Computed values

monoclinic MoO₂ICl [Cc] | r2SCAN+rVV10 | formation enthalpy: -1.46 eV atom⁻¹
orthorhombic Mn₂SiSe₄ [Pnma] | DFT (r2SCAN) | Si-site V_zz: -0.59 ×10²¹ V/m² | asymmetry parameter of the electric field gradient at Si: 0.25